{"compound": "TaVS2Se2", "system": "sheet, on the lattice of TaNbS2Se2", "method": "hybrid DFT (HSE06)", "net magnetization [μ_B/atom]": 0.31}